Computed values

r2SCAN run on Al substituting for Si at the Σ9 (221)[1-10] symmetric tilt grain boundary in fluorite CoSi2, substituting for Si 2.7 Å from the boundary plane, one solute atom per 1.27 nm² (remark: not checked against measurements) finished: E_seg relative to a substitutional site in bulk CoSi2 (negative if bound) = -0.10 eV